First-principles data

Crystal  Case  Functional  Remark  Result
a-HfO₂ (6.7 OH/nm²)  inhibitor layer of (tert-butyl)(dimethylamino)dimethylsilane (bound by SiMe2(tBu)(NMe2) + H* → SiC6H15* + C2H7N), 1.19 nm² supercell  ωB97M-V//r2SCAN+rVV10  r2SCAN+rVV10 missed its lab check on layers' densities and losses; one patch of a glass that a learned potential made; this layer may not form  reaction energy per added molecule (from 0 to 0.8 per nm²) -1.10 eV; reaction energy per added molecule (from 0.8 to 1.7 per nm²) -1.36 eV; reaction energy per added molecule (from 1.7 to 2.5 per nm²) -0.01 eV
bare Cu(100)  ordered monolayer of the phosphonic acid C12H27O3P (R-PO(OH)2 → RPO3H* + ½ H2, R = dodecyl)  rev-vdW-DF2  not checked against measurements; a small difference, which magnifies errors  reaction energy per added molecule (on going from 3.94 to 4.51 per nm², negative if favourable) -3.8 eV
bare α-Al2O3(0001)  ordered monolayer of the thiol C8H18S (R-SH → RS* + H*, R = octyl, H* on a surface anion)  rev-vdW-DF2  not checked against measurements; a small difference, which magnifies errors  reaction energy per added molecule (on going from 2.56 to 3.41 per nm², negative if favourable) -1.7 eV; reaction energy per added molecule (on going from 3.41 to 5.11 per nm², negative if favourable) -2.0 eV
amorphous SiO2 with 4.1 OH per nm²  inhibitor layer of 2,2,6,6-tetramethyl-3,5-heptanedione (enol) (bound by Hthd + OH* → C11H19O2* + H2O), 1.45 nm² cell  r2SCAN+rVV10  this method missed its lab check on layers' densities and losses; one patch of a glass that a learned potential made; the slab has a lower form  reaction energy per added molecule (from 0 to 0.7 per nm²) -0.27 eV
clean TiN(100) surface  ordered monolayer of the thiol C10H5F17S (R-SH → RS* + ½ H2, R = 1H,1H,2H,2H-perfluorodecyl)  rev-vdW-DF2  not checked against measurements; a small difference, which magnifies errors  reaction energy per added molecule (on going from 2.80 to 3.20 per nm², negative if favourable) -2.1 eV; reaction energy per added molecule (on going from 3.20 to 3.74 per nm², negative if favourable) -1.0 eV
(0001)-oriented Ru with a (2×2) superstructure of hcp-bound O (one O per four surface Ru atoms)  inhibitor layer of aniline (bound by aniline → C6H6N* + ½ H2), 1.76 nm² supercell  r2SCAN+rVV10  this method missed its lab check on layers' densities and losses  reaction energy per added molecule (from 0 to 0.6 per nm²) -1.16 eV; reaction energy per added molecule (from 0.6 to 1.1 per nm²) -1.21 eV; reaction energy per added molecule (from 1.1 to 1.7 per nm²) -1.18 eV; reaction energy per added molecule (from 1.7 to 2.3 per nm²) -1.11 eV; reaction energy per added molecule (from 2.3 to 2.8 per nm²) -1.22 eV; reaction energy per added molecule (from 2.8 to 3.4 per nm²) -1.19 eV
a-TiO₂ (4.1 OH/nm²)  inhibitor layer of bis(dimethylamino)dimethylsilane (bound by SiMe2(NMe2)2 + H* → SiC4H12N* + C2H7N), 1.46 nm² supercell  optB88-vdW//r2SCAN+rVV10  r2SCAN+rVV10 missed its lab check on layers' densities and losses; one patch of a glass that a learned potential made  reaction energy per added molecule (from 0 to 0.7 per nm²) -1.54 eV; reaction energy per added molecule (from 0.7 to 1.4 per nm²) -1.48 eV; reaction energy per added molecule (from 1.4 to 2 per nm²) -1.20 eV; reaction energy per added molecule (from 2 to 2.7 per nm²) -0.79 eV
Mo(110) (clean surface)  ordered monolayer of the sulfonic acid C8H18O3S (R-SO3H → RSO3* + ½ H2, R = octyl)  rev-vdW-DF2  not checked against measurements; a small difference, which magnifies errors  reaction energy per added molecule (on going from 3.58 to 4.09 per nm², negative if favourable) -3.4 eV; reaction energy per added molecule (on going from 4.09 to 4.77 per nm², negative if favourable) -3.4 eV